Calculated properties

| Formula | Space group | System | Method | Remark | Result |
|---|---|---|---|---|---|
| Mn-substituted 4H-SiC (P63mc, 6.25% of Si atoms replaced, dopant density 3.0×10²¹ cm⁻³) | - | periodic array of neutral dopants, site beside 4 C (quasi-cubic), at the undoped r2SCAN lattice, site symmetry 3m, no spin-orbit coupling | LAK on r2SCAN geometries | not checked against measurements; another form is close in energy, and other methods may prefer it | theoretical mean energy of the minority-spin in-gap impurity band above the valence band maximum 3.02 eV; theoretical offset from the valence band maximum to the lower edge of the minority-spin in-gap dopant band 2.79 eV; theoretical in-gap IB maximum, E_max − Ev (minority spin) 3.14 eV; percentage occupancy of the spin-down (minority) impurity band in the gap 0.0 %; dopant (Mn) contribution to the spin-minority defect band in the gap 80 %; contribution of the atoms neighboring Mn to the minority-spin in-gap impurity band 3 % |
| 180° domain wall on (010) in polar orthorhombic (Pca21) Hf0.964Si0.036O2 | - | with the tetragonal pattern reversed and the polar layers in register, which is locally Pbca, one random arrangement of 168 sites | r2SCAN on r2SCAN+rVV10 geometries | not checked against measurements; a lower form on the path isn't counted | domain wall formation energy per unit area -3 mJ/m² |
| the gas-phase protolysis Ti(N(CH3)2)2Cl2 + HI → Ti(N(CH3)2)Cl2I + HN(CH3)2 | - | - | ωB97X-D3(BJ) | - | d(Ti-N) for the reacting bond of reactant 1 1.84 Å; MBO of the reacting Ti–N bond in reactant 1 1.15; q_Hirshfeld(Ti) in the first reactant 0.45 e; reacting H-I bond distance in reactant 2 1.61 Å; MBO of the reacting H–I bond in reactant 2 0.99 |
| H-terminated Si0.5Ge0.5(100)-(2×1), one H per dimer atom, with Cl replacing H at 3.3 nm⁻² | - | recoil ejection of Cl from the surface, kick along the outward normal to the Cl atom, which has 1 Cl-Si bond to the surface and is outermost, 1.22 nm² cell at 0 K | r2SCAN molecular dynamics | not checked against measurements; from the kinematics of one elastic head-on hit from behind, so not a sputtering threshold | minimum He projectile energy E_min for the threshold recoil 13.7 eV; minimum Ne projectile energy E_min for the threshold recoil 5.39 eV; minimum Ar projectile energy E_min for the threshold recoil 5.00 eV; minimum Kr projectile energy E_min for the threshold recoil 5.96 eV; minimum Xe projectile energy E_min for the threshold recoil 7.44 eV; threshold electron energy for knock-on ejection 75.0 keV |
| cubic Sc2O3 | - | Al_Sc-N_O associate, in its lowest form at each charge | DD-r2SCAN | the pair may not be bound; not checked against measurements | charge-state -1 relaxation volume, Fermi level pinned to the valence band edge -4.8 Å³; defect relaxation volume in charge state -1 at EF = E_CBM -6.1 Å³; biaxial strain coefficient of the defect formation energy ((001) plane, tensile positive), lowest value over all orientations, charge state -1, Fermi energy at the valence-band edge 62 meV/%; maximum dE_f/dε over defect orientations for biaxial tensile strain in the (001) plane, q = -1, EF at the VBM 67 meV/%; dE_f/dε for uniaxial stress ∥ [110] (ε > 0 in tension, q = -1, EF = E_VBM, min. over orientations) 8 meV/%; formation energy change per unit tensile strain under [110] uniaxial stress, highest value over orientations, q = -1, EF at the valence band maximum 41 meV/% |
| the reaction Cu(P(CH3)3)Cp(g) + 23/2 O3(g) → Cu(s) + P(CH3)3(g) + 4 CO2(g) + CO(g) + 23/2 O2(g) + 5/2 H2O(g) | - | - | CCSD(T) with measured sublimation enthalpies | - | enthalpy change of the reaction at 298 K -42.73 eV |
| decomposition of surface-bound BF3 to surface-bound BF2 and fluorine adatom on Pt(111) | - | - | harmonic transition-state theory on RPBE//rev-vdW-DF2 | - | log10 of the reverse reaction rate per site in s⁻¹ at unit coverages and 300 °C 10.5; log10 of the reaction probability per incident gas molecule at 300 °C -18.7 |
| reaction MoCp2Cl2* + Al* → MoCp2Cl* + AlCl* on Mo(110) precovered with 14.3 Al per nm² | - | 1.75 nm² cell | harmonic transition-state theory on RPBE//rev-vdW-DF2 | the barrier may be too high, as the path starts above the reactants' lowest state; a lower path, on which other bonds change too, may exist; may be too fast, as any rise to the separated fragments isn't counted | log10 of the forward rate coefficient in s⁻¹ per surface site at 200 °C, for unit coverages of the reactants -0.2; log10 of the forward rate coefficient in s⁻¹ per surface site at 300 °C, for unit coverages of the reactants 1.7; log10 of the forward rate coefficient in s⁻¹ per surface site at 400 °C, for unit coverages of the reactants 3.0 |
| interstitial oxygen in low-density amorphous InGaZnO4 (4.75 g/cm³) | - | mean over sites | DD-PBE0 + transition-state theory with r2SCAN prefactors | a learned potential made the glass; not checked against measurements; it may sooner change its charge at most sites; a lower hop is often missed | log10 of the per-second rate at which the O–O bond moves to another pair of O by its lowest-barrier path, charge state 0, at 100 °C -10.3; log10 of the per-second rate at which the O–O bond moves to another pair of O by its lowest-barrier path, charge state 0, at 250 °C -3.6; log10 of the per-second rate at which the O–O bond moves to another pair of O by its lowest-barrier path, charge state 0, at 400 °C 0.1 |
| rutile (TiO2) | - | Al_Ti-H_i associate, charge -1, spin 1/2, about C1 symmetry, nucleus: Al with 6 O at 1.87 to 1.97 Å, part of the defect, 3.49 Å from the atom with the most spin | r2SCAN on HSE06 geometries | the isotropic part lacks core polarization | ²⁷Al Fermi contact coupling A_iso 0.14 MHz; ²⁷Al dipolar hyperfine coupling b (A∥ = a_iso + 2b) 0.25 MHz |
| ordered Hf0.5Zr0.5O2 | Pc | F_O-Sc_Hf associate, an ordered alloy, in its lowest form at each charge | DD-r2SCAN | not checked against measurements | minimum principal component of the elastic dipole tensor for q = 0 (positive = expansive) -2.1 eV; second-largest principal component of the elastic dipole tensor for charge state 0 (positive if the defect expands the lattice) 1.0 eV; maximum eigenvalue of the elastic dipole tensor Pij for q = 0 (positive = expansive) 2.4 eV |
| β-Si3N4(0001) with 6.0 NH2 and 6.0 NH per nm² | - | etch step (*N)SiF3 + HF(g) + HF(g) → *NH + HF(g) + SiF4(g) (HF breaking the last Si-N back bond, with a second HF as the proton's relay; once the site has reacted with 2 HF; the site also has a dative bond), 1.50 nm² cell | rev-vdW-DF2//r2SCAN+rVV10 | r2SCAN+rVV10 missed its lab check on barriers; a higher saddle may lie on the way; a lower path may exist; the reference surface relaxed to a lower form; the saddle covers only a later part of the step; the saddle covers only part of the step | reverse barrier from the adsorbed products 2.34 eV |
| ZrC | Fm-3m | dissolved Ag, rich limits set by the pure elements or spontaneous vacancies, ignoring other compounds | PBEsol on r2SCAN geometries | not checked against measurements | Q_int (equilibrium, Zr-rich, from the most stable site) 6.44 eV; Q_int (equilibrium, C-rich, from the most stable site) 5.47 eV |
| hexagonal GaN | - | Ca_Ga, charge -1 | PBEsol (partly with r2SCAN force constants) + T-matrix | not checked against measurements; the defect's scattering is probably a little low; a charged defect's resonance can depend on the cell's size | lowest phonon scattering resonance frequency (sharp or broad) from phase-shift analysis 3.8 THz |
| scandium-doped ZrO2 in the polar Pca2_1 phase, Sc on 12.5% of cation sites with compensating V_O on 3.12% of O sites | - | clamped to the polar phase's (001) plane at -2% biaxial strain, in its own lowest orientation, one quasi-random Zr28Sc4O62 cell | r²SCAN | not checked against measurements | theoretical electronic band gap (counting any defect levels) 4.09 eV |
| HfO2(-111) (monoclinic, hydroxylated, terminal OH 2.3/nm², bridging OH 2.3/nm²) | - | those unreacted O-H bonds that were held in place (3 per cell) around the step O-H* + SiCl4 → O-SiCl3* + HCl, 1.3 nm² cell | finite-field PBEsol | not checked against measurements; the product may have lower forms; each bond is taken as a local mode | total IR absorption intensity of these bonds' stretches in the step's product state (E-field along the surface normal) 55 km/mol |